CsRbW2O6F2 (P1) by at 0 K, r²SCAN -> largest clamped Pockels coefficient r 71.91 pm/V, clamped n³r in the best direction 576.0 pm/V, largest clamped n³r over the permittivity along the field 18.97 pm/V
Cs2BrClF2 (P4/mmm, No. 123) by at 0 K, the Pockels tensor -> largest clamped Pockels coefficient r 0.00 pm/V, clamped n³r over the permittivity along the field in the best direction 0.00 pm/V, largest clamped n³r 0.00 pm/V